DFT results

## ordered Si0.5Ge0.375Sn0.125 [Cm], uniaxial [010] strain of +0.8%
PET-MAD-S 1.6 (machine-learned potential) results
energy relative to the unstrained cell: 0.515 meV/atom
uniaxial stress, positive in tension: 0.895 GPa

## In4Te2SeS [Fmm2], +2% biaxial strain in the (010) plane, other dimensions held
LDA results
energy relative to the unstrained cell: 5.386 meV/atom
mean in-plane stress, positive in tension: 1.484 GPa

## ordered GaTe0.5Se0.5 [P-3m1], +2.4% isotropic strain within the (0001) plane
PET-OMAD-S+D3(BJ) (machine-learned potential) results
energy relative to the unstrained cell: 8.897 meV/atom
mean in-plane stress, positive in tension: 2.205 GPa

## ordered Sn1.5Ge1.5N4 [Pm], +3% isotropic strain within the (001) plane
PET-MAD-S 1.6 (machine-learned potential) results
energy relative to the unstrained cell: 16.32 meV/atom
mean in-plane stress, positive in tension: 5.950 GPa

## TiPt2PdSi4 [Pm], -4.5% biaxial strain in the (001) plane
PET-OMat-S (machine-learned potential) results
energy relative to the unstrained cell: 43.05 meV/atom
mean in-plane stress, positive in tension: -10.45 GPa

## Ni9Fe2Mn [P-3m1], uniaxial [11-20] strain of +3%
PET-OMat-S (machine-learned potential) results
energy relative to the unstrained cell: 6.753 meV/atom
uniaxial stress, positive in tension: 6.166 GPa

## Ni3CoSi4 [Pm], strained +1.5% in shear between [100] and [010]
GFN1-xTB (tight binding) results
energy relative to the unstrained cell: 0.531 meV/atom
shear stress: 0.850 GPa

## Si2GeO6 [C222], -1.6% isotropic strain within the (001) plane
PET-OMAD-S (machine-learned potential) results
energy relative to the unstrained cell: 2.562 meV/atom
mean in-plane stress, positive in tension: -1.757 GPa

## ZrTiO4 [Pmma], -1.5% biaxial strain in the (001) plane
PET-MAD-S 1.6 (machine-learned potential) results
energy relative to the unstrained cell: 4.688 meV/atom
mean in-plane stress, positive in tension: -3.877 GPa

## GeBiInTe4, two-dimensional crystal, both in-plane lattice constants changed by +0.5%
PBE results
energy relative to the unstrained cell: 0.287 meV/atom
mean in-plane stress, positive in tension: 0.478 N/m

## AlFeLa2O6 [R-3], under biaxial strain of +3% in the (0001) plane, other dimensions fixed
SevenNet-l3i5 (machine-learned potential) results
energy relative to the unstrained cell: 25.24 meV/atom
mean in-plane stress, positive in tension: 10.87 GPa

## HfSTe, two-dimensional crystal, both in-plane lattice constants changed by +0.75%
PET-MAD-S 1.6+D3(BJ) (machine-learned potential) results
energy relative to the unstrained cell: 1.111 meV/atom
mean in-plane stress, positive in tension: 0.605 N/m